Calculated properties

DD-r2SCAN predicts that a Mg-for-Si substitution paired with a Si antisite on the C site in 4H-silicon carbide (on the quasi-cubic site of C and the quasi-cubic site of Si, net spin 1 μB at charge +1 and 0 μB at charge 0, in a metastable form at charge +1) (remark: one charge is never the lowest (negative U)) has a (+/0) charge transition level above the VBM of 0.59 eV and a donor ionization energy (+/0) of 2.92 eV.

DD-r2SCAN gives Cu on Zr's site in monoclinic ZrO2 [P21/c] (net spin 1 μB at charge -2 and 0 μB at charge -3) a (2−/3−) charge transition level above the VBM of 4.71 eV and a (2−/3−) charge transition level below the CBM of 1.30 eV.

r2SCAN meta-GGA gives Al on Si's site next to Al on Si's site in β-Si3N4 [P63/m] (in its lowest form at each charge) (remark: the pair may not be bound; its two charges lie on unlike sites or axes; not checked against measurements) a (−/2−) charge transition level above the VBM of 1.07 eV, a pressure coefficient of ε(-1/-2) − E_V of 1 meV/GPa and a pressure coefficient of E_C − ε(-1/-2) of 13 meV/GPa.

DD-r2SCAN gives O on N's site in Si2N2O [Cmc21] (net spin 0 μB at charge -1 and 1 μB at charge -2, in a metastable form at charge -1) (remark: one charge is never the lowest (negative U)) a (−/2−) charge transition level above the VBM of 6.91 eV and a (−/2−) charge transition level below the CBM of 1.14 eV.

DD-r2SCAN gives Ti on Ga's site in CuAu-I ordered InGaAs2 [P-4m2] (net spin 0 μB at charge +1 and 1 μB at charge 0) a (+/0) charge transition level above the VBM of 0.33 eV and a donor ionization energy (+/0) of 0.32 eV.

HSE06 hybrid DFT gives an interstitial Si atom in rhombohedral lanthanum aluminate (remark: r2SCAN misplaces the host's 4f levels; a lower state may be missing; the host's gap may be too narrow; this method missed its lab check) a (4+/2+) charge transition level above the VBM of 3.44 eV and a (4+/2+) charge transition level below the CBM of 2.04 eV.

DD-r2SCAN gives Zr on Si's site next to a vacancy of Si in alpha-quartz SiO2 [P3221] (in its lowest form at each charge) (remark: not checked against measurements) an acceptor ionization energy (0/−) of 3.86 eV.

HSE06 hybrid DFT predicts that a Nb-for-B substitution in cubic boron arsenide [F-43m] (remark: less sure for a partly filled d or f shell; a charge may not be stable) has a (2+/+) charge transition level above the VBM of 0.03 eV, a (2+/+) charge transition level below the CBM of 1.80 eV, a (−/2−) charge transition level above the VBM of 1.70 eV and a (−/2−) charge transition level below the CBM of 0.13 eV.

HISS gives Se at a substitutional site paired with an interstitial F atom in silicon-I (net spin 0 μB at charge +1 and 1 μB at charge 0) (remark: it has rearranged away from the named sites; this method missed its lab check) a (+/0) charge transition level above the VBM of 1.37 eV and a donor ionization energy (+/0) of 0.05 eV.

DD-r2SCAN predicts that a Mn-for-Ga substitution paired with a Sn-for-Ga substitution in hexagonal gallium nitride (in its lowest form at each charge) (remark: the pair may not be bound; not checked against measurements) has a (2+/+) charge transition level above the VBM of 0.64 eV, a pressure coefficient of ε(+2/+1) − E_V of 5 meV/GPa and a pressure coefficient of E_C − ε(+2/+1) of 32 meV/GPa.

HSE06 hybrid DFT predicts that Mo on Ge's site in rutile GeO2 [P42/mnm] (net spin 1 μB at charge +1 and 2 μB at charge 0) has a (+/0) charge transition level above the VBM of 2.46 eV and a donor ionization energy (+/0) of 1.31 eV.

HSE06 hybrid DFT gives O on P's site next to Si on In's site in zinc-blende InP [F-43m] (in its lowest form at each charge) a (2+/0) charge transition level above the VBM of 0.76 eV, a pressure coefficient of ε(+2/0) − E_V of -69 meV/GPa and a pressure coefficient of E_C − ε(+2/0) of 158 meV/GPa.

HSE06 on r2SCAN geometries gives a-SiOₓ with x = 1.5 and one extra Ir atom (mean over cells' lowest sites) (remark: not checked against measurements; the glass is a bond-switching model; inside a band) a (3+/2+) charge transition level above the VBM of -0.52 eV and a (2+/+) charge transition level above the VBM of -0.47 eV.

HSE06 hybrid DFT predicts that Se-site Si in free-standing 1T-SnSe2 single layer (remark: the same atoms are lower as another defect; such values missed their lab check) has a (0/2−) charge transition level above the VBM of 2.04 eV, a (0/2−) charge transition level below the CBM of -0.52 eV and a (0/-2) charge transition level relative to the vacuum level of -4.53 eV.

HSE06 + a hydrogenic model with r2SCAN's band mass gives a C-for-P substitution in cubic ordered Ga0.75Al0.25P [P-43m] (an ordered alloy) (remark: not checked against measurements) an acceptor ionization energy (0/−) of 0.08 eV and a (0/−) charge transition level below the CBM of 2.21 eV.

DD-r2SCAN predicts that a P-for-N substitution in wurtzite aluminum nitride (net spin 0 μB at charge +2 and 1 μB at charge +1, in a metastable form at charge +2) has a (2+/+) charge transition level above the VBM of 0.89 eV and a (2+/+) charge transition level below the CBM of 5.76 eV.

HSE06 hybrid DFT gives Y on Hf's site next to a vacancy of O in monoclinic HfO2 [P21/c] (in its lowest form at each charge) (remark: its two charges lie on unlike sites or axes; not checked against measurements) a (+/0) charge transition level above the VBM of 3.89 eV, a pressure coefficient of ε(+1/0) − E_V of -5 meV/GPa and a pressure coefficient of E_C − ε(+1/0) of 6 meV/GPa.

HSE06 hybrid DFT predicts that a Li-for-La substitution in A-lanthanum oxide (remark: r2SCAN misplaces the host's 4f levels; the host's gap may be too narrow) has a (0/2−) charge transition level above the VBM of 1.48 eV and a (0/2−) charge transition level below the CBM of 3.75 eV.

DD-r2SCAN predicts that Bi at a substitutional site paired with S at a substitutional site in diamond-cubic germanium (in its lowest form at each charge) has a (+/−) charge transition level above the VBM of 0.60 eV, a pressure coefficient of ε(+1/-1) − E_V of 1 meV/GPa and a pressure coefficient of E_C − ε(+1/-1) of 47 meV/GPa.

HSE06 hybrid DFT gives an Ir-for-B substitution in zinc-blende boron phosphide (remark: spin-orbit coupling matters here, and is left out; less sure for a partly filled d or f shell) a (+/0) charge transition level above the VBM of 0.81 eV, a donor ionization energy (+/0) of 1.15 eV, an acceptor ionization energy (0/−) of 1.84 eV and a (0/−) charge transition level below the CBM of 0.12 eV.

DD-r2SCAN predicts that a vanadium-for-Hf substitution in zircon-type hafnium silicate (in its lowest form at each charge) (remark: not checked against measurements) has a (−/2−) charge transition level above the VBM of 5.84 eV, a pressure coefficient of ε(-1/-2) − E_V of 47 meV/GPa and a pressure coefficient of E_C − ε(-1/-2) of -23 meV/GPa.

r2SCAN+rVV10+SOC predicts that an adatom of Ni on free-standing monolayer WS2 (2H) under 2% biaxial compression (remark: such values missed their lab check) has a (+/0) charge transition level above the VBM of -0.27 eV, a donor ionization energy (+/0) of 2.03 eV and a (+1/0) charge transition level relative to the vacuum level of -5.92 eV.

DD-r2SCAN predicts that a Be-for-Ga substitution paired with a Cl-for-O substitution in β-gallium oxide [C2/m] (in its lowest form at each charge) (remark: the spin is unsure; not checked against measurements) has a (2+/+) charge transition level above the VBM of 0.78 eV, a pressure coefficient of ε(+2/+1) − E_V of 5 meV/GPa and a pressure coefficient of E_C − ε(+2/+1) of 40 meV/GPa.

r2SCAN+rVV10+SOC gives F on Sb's site in free-standing monolayer antimonene (buckled honeycomb) (remark: the same atoms are lower as another defect; such values missed their lab check) a (+/0) charge transition level above the VBM of -0.67 eV, a donor ionization energy (+/0) of 1.90 eV, a (+1/0) charge transition level relative to the vacuum level of -5.47 eV, an acceptor ionization energy (0/−) of 1.08 eV, a (0/−) charge transition level below the CBM of 0.15 eV and a (0/-1) charge transition level relative to the vacuum level of -3.72 eV.

DD-RSH-CAM predicts that a B-for-S substitution in cubic zinc sulfide has an acceptor ionization energy (0/−) of 2.30 eV, a (0/−) charge transition level below the CBM of 1.80 eV, a (−/2−) charge transition level above the VBM of 3.22 eV and a (−/2−) charge transition level below the CBM of 0.88 eV.

r2SCAN with HSE06 band edges predicts that an interstitial Al atom in zircon (ZrSiO4) (remark: a lower state may be missing; the host's gap may be too narrow; the carriers probably lie mostly on the host's atoms) has a (+/0) charge transition level above the VBM of 5.58 eV and a donor ionization energy (+/0) of 0.87 eV.

G0W0@r2SCAN + r2SCAN+rVV10 relaxation energies predicts that a Ta-for-Ge substitution in triclinic ordered GeSe0.75S0.25 [P-1] (an ordered alloy, on the 2i site with 1 S + 2 Se neighbours at a mean 2.53 Å) (remark: spin-orbit coupling matters here, and is left out; less sure for a partly filled d or f shell; a charge may not be stable; not converged with the cell's size; not checked against measurements) has a (3+/2+) charge transition level above the VBM of 0.22 eV.

HISS predicts that a F self-interstitial in fluorite calcium fluoride (net spin 1 μB at charge 0 and 0 μB at charge -1) (remark: this method missed its lab check) has an acceptor ionization energy (0/−) of 2.56 eV and a (0/−) charge transition level below the CBM of 8.04 eV.